DFT results

- YRhC in P4<sub>2</sub>/mmc: PET-OMat-S (machine-learned potential) E<sub>f</sub> -0.48 eV atom⁻¹
- GaAl5P4As2 in Cm, -1% biaxial strain in the (001) plane: r²SCAN longest P bond length in the first coordination shell 2.387 Å, ε<sub>⊥</sub> (normal to the (001) plane) 0.760 %
- Sc<sub>3</sub>GaAl<sub>3</sub>N<sub>7</sub> in R3m: PET-MAD-S 1.6 (machine-learned potential) (remark: without LO-TO splitting) highest optical phonon frequency at Γ 778 cm^-1
- Ni<sub>6</sub>In<sub>2</sub>BiSb in P-6m2: MACE-MPA-0 (machine-learned potential) (remark: without LO-TO splitting) highest optical phonon frequency at Γ 244 cm^-1
- CoNi<sub>7</sub>Si<sub>2</sub>Ge<sub>2</sub> in Pm, +2% biaxial strain in the (010) plane: r²SCAN longest Ge bond length in the first coordination shell 2.881 Å, ε<sub>⊥</sub> (normal to the (010) plane) -2.039 %
- Ag5Cu3 in P4/mmm: GGA-PBEsol near-Fermi-level density of states (DOS, window half-width ≈ 0.2 eV) 0.273 states/eV per atom
- NaBrF2 in R-3m: SOGGA harmonic mean of the directional hole effective masses 1.294 m_e
- PtO2 in Pa-3: r²SCAN volume 10.0 Å3/atom
- Zr<sub>6</sub>AlGa<sub>2</sub>N<sub>3</sub> in C2/m: GAM near-Fermi-level density of states (DOS, window half-width ≈ 0.4 eV) 0.391 states/eV per atom
- B<sub>2</sub>AsSb in R3m, on the lattice of B2PSb: r²SCAN bulk modulus K 156 GPa
- Sr<sub>2</sub>Ta<sub>3</sub>O<sub>8</sub> in C2/m: LDA (remark: doubtful: it includes the strain energy of another functional's geometry) E<sub>f</sub> -3.16 eV atom⁻¹
- VNiSi3 in Cmmm: GGA-PBEsol magnetization M 0.20 Bohr magnetons per atom
- Sb<sub>4</sub>SeS<sub>2</sub> in R-3m: r2SCAN+rVV10 bulk modulus K 38 GPa
- Sc<sub>2</sub>Se<sub>2</sub>Te in Immm, +1% biaxial strain in the (001) plane, other dimensions held: LDA (remark: doubtful) CBM effective mass 0.41 m_e
- Pt<sub>3</sub>Cu<sub>4</sub>Sn in C2/m: optPBE-vdW near-Fermi-level density of states (DOS, window half-width ≈ 0.2 eV) 0.323 states/eV per atom
- Rb<sub>2</sub>AgCoCl<sub>6</sub> in P-3m1: r²SCAN E<sub>f</sub> -1.38 eV atom⁻¹
- MgV<sub>2</sub>O<sub>4</sub> in Cmcm, spins ferromagnetic: r²SCAN E<sub>f</sub> -2.66 eV atom⁻¹
- Fe6GaGe in P4/mmm, +1.5% biaxial strain in the (001) plane: rSCAN near-Fermi-level density of states (DOS, window half-width ≈ 0.2 eV) 0.439 states/eV per atom, spin polarization near the Fermi level 9.13 %, largest local spin magnetic moment μ<sub>spin</sub> 2.632 Bohr magnetons, energy relative to the unstrained structure 1.878 meV atom⁻¹, mean in-plane stress σ<sub>∥</sub> (positive = tensile) 1.882 GPa
- CsCrSb2S7 in C2, spins up-up-down: LDA theoretical energy band gap 0.16 eV
- Lu<sub>3</sub>RuGa<sub>2</sub>Zn<sub>3</sub> in P-62m: HSE (remark: without LO-TO splitting) highest optical phonon frequency at Γ 182 cm^-1
- GaAl3BP5 in R3m, -1% biaxial strain in the (10-10) plane: evGW0@r2SCAN theoretical energy band gap 2.01 eV
- AgBSe<sub>2</sub> in C2/c: HSE theoretical E<sub>g</sub>^dir 2.090 eV, harmonic mean of the directional hole effective masses 1.108 m_e
- RuZrWN<sub>2</sub> in R3m: HSE (remark: doubtful: it includes the strain energy of another functional's geometry) E<sub>f</sub> -0.53 eV atom⁻¹
- MgZn<sub>4</sub>SSe<sub>4</sub> in R3m: r²SCAN volume 22.7 Å3/atom